Q: What does transition-state theory on rev-vdW-DF2//r2SCAN+rVV10 (no better than guessing on published processes) give for the initial uptake of MoCl5 after the inhibitor (dimethylamino)trimethylsilane (100 Pa; a layer with a one-molecule gap in each cell wherever it stays) on bare Mo(110) versus amorphous TiO2 with 4.1 OH per nm² (precursor at 10 Pa) (remark: this method missed its lab check on sticking probabilities; first steps on ideal surfaces, not a film's selectivity; one patch of a glass that a learned potential made; this approach missed its lab check on selectivity; uptake on Mo(110) may be too high; uptake on TiO2 is rough)?
A: The log10 of the uptake rate ratio of Mo(110) to TiO<sub>2</sub> at 250 °C is 1.5, the log10 of the uptake rate ratio of Mo(110) to TiO<sub>2</sub> at 400 °C is 2.4 and the log10 of the uptake rate ratio of Mo(110) to TiO<sub>2</sub> at 550 °C is 2.9.